With r2SCAN on r2SCAN+rVV10 geometries, we obtain for a surface O atom (bonded to 2 Zr, and to C of the adsorbate; 0.1 Å above the adsorbate-free surface's top heavy atom) beside intact adsorbed CO2 on bare monoclinic-phase ZrO2 (-111) substrate (adsorbed at an areal density of 0.75/nm²) a Bader charge of O (ground state) of -1.27 e and a Bader charge of O (with the core hole, counting its charge) of -0.75 e.